DFT results

Sr3Cl2F4 (I4/mmm) was studied in r²SCAN+rVV10, where its density equals 4.14 g/cm³, its energy above competing phases equals 2 meV/atom and its cohesive energy equals 5.22 eV/atom.
Within r2SCAN meta-GGA, AcB6 (Cmmm) is found to have a formation energy of 0.15 eV/atom.
Within r2SCAN meta-GGA, YbNiSn (Pnma) is found to have a shear modulus of 34 GPa and a Young's modulus of 90 GPa.
Within BEEF-vdW, on RPBE's structures, CaCu9In2(001) surface (P4/mbm) (remark: relaxed again to a volume 8% larger than its try's) is found to have an adsorption energy of H by BEEF-vdW of 0.14 eV.
Within r2SCAN meta-GGA, LiPb3SiSe4Br3(11-20) surface (P-3) is found to have a surface energy of 0.19 J/m2.
The (11-20) surface of Cd5Te4S (R3m) was studied in r²SCAN+rVV10, where its surface energy equals 0.35 J/m2.
Within r²SCANh, Ba24Mo7SeO48 (P-1) is found to have a volume of 16.6 Å³/atom.
Pb2MgSe3 (P-3m1) was studied in r²SCAN+rVV10, where its bulk modulus equals 58 GPa.
Within r2SCAN meta-GGA, the (11-2) surface of Pt3InSn5 (C2/c) is found to have a work function of 4.27 eV.
Within r²SCAN+rVV10, Ba5Ru2O9I2 (P63mc) is found to have a net magnetic moment of 0.00 μB/atom.
Within r2SCAN meta-GGA, Mg4Be6O(PO4)6(211) surface (P23) is found to have a surface energy of 0.80 J/m2.
MgSnTaS6 (P312) was studied in r2SCAN meta-GGA, where its formation energy equals -0.77 eV/atom.